formula & symmetry & system & theory & remark & result \\
\hline
Ag2CdZrSe2Te2 & No. 42 & - & DFT (PBEsol) & - & hole mass (harmonic mean over directions) 0.571 m_e \\
TaNi2Al & No. 225 & - & WC & without LO-TO splitting & highest zone-center phonon 311 cm-1 \\
NaRhCl6 & No. 148 & - & WC & - & density of states within about 0.2 eV of the Fermi level 0.876 states/eV per atom; shear modulus (Hill average) 7.84 GPa; Young's modulus (Hill average) 21.23 GPa; elastic constant C11 37.62 GPa; elastic constant C12 17.49 GPa; elastic constant C13 15.76 GPa \\
YRuCu & No. 74 & ε_biax = +1% in the (001) plane & r2SCAN meta-GGA & - & density of states within about 0.2 eV of the Fermi level 0.614 states/eV per atom; energy relative to the unstrained cell 1.982 meV/atom; mean in-plane stress, positive in tension 1.791 GPa \\
Nb2Mo2CN2 & No. 44 & - & DFT (PBEsol) & - & lowest optical phonon at the zone centre (negative if imaginary) -131.0 cm⁻¹ \\
AuInSn & No. 131 & - & HISS & - & density of states within about 0.2 eV of the Fermi level 0.343 states/eV per atom \\
BaPd2As2 & No. 123 & - & DFT (PBEsol) & - & resistivity times mean free path, ρλ (along c) 29.50 10⁻¹⁶ Ω m² \\
CdMn2TiO6 & No. 146 & fixed CdMn2SnO6 cell & LAK & - & magnetic moment 0.8 μB/atom \\